Computed values

At the transition-state theory on RPBE//r2SCAN+rVV10 level, the reaction SiH3CH3(g) + H* → SiH2CH3* + H2(g) (exchange with a surface group; the two bonds swap partners) at a surface Si atom on hydrogen-terminated Si(001)-2×1 surface (simulation cell of area 2.36 nm²) (remark: not checked against measurements) shows a log10 of the reaction rate per free site (s⁻¹) from the gas phase at 1 Torr and 400 °C of -18.7, a log10 of the reaction rate per free site (s⁻¹) from the gas phase at 1 Torr and 600 °C of -13.8, a log10 of the reaction rate per free site (s⁻¹) from the gas phase at 1 Torr and 800 °C of -10.7 and a log10 of the reaction rate per free site (s⁻¹) from the gas phase at 1 Torr and 1000 °C of -8.5.